First-principles data

r²SCAN run on La3Cu2Al3 (Cmcm), (100) surface, ending in La3Cu2Al3 over La3Cu2Al3 finished: tensile surface stress averaged over directions = 1.8 N/m